Calculated properties

According to PBE0-D4//rev-vdW-DF2, solid Ga2(NHtBu)2Cl4 (molecular crystal, sp. gr. P21/c, Z(primitive) = 2) (remark: the same calculation in rev-vdW-DF2 missed its lab check on differences between like compounds; melting and decomposition are ignored; this method overstates metal-organics' vapor pressures, on average over tenfold; a very soft mode may overstate the entropy and pressure) has a log10 of the 100 °C saturation vapor pressure in Pa of 0.9.